r2SCAN+rVV10//rev-vdW-DF2 run on CH3N on Ru(0001) (remark: the same calculation in rev-vdW-DF2 missed its lab check) finished: formation energy taking CH4(g), NH3(g) and H2(g) as reference states = -0.10 eV
HSE06 (relaxed in HSE06) run on interstitial Cl in loosely packed, low-density amorphous InGaZnO4 (5.24 g/cm³), site where it relaxes to chloride at q = -1, with Cl–Zn bonds of 2.31 and 2.53 Å, Fermi level at the CBM, referenced to ½Cl2 (remark: a learned potential made the glass; not checked against measurements; one site in one model) finished: defect formation energy, q = -1 = -1.86 eV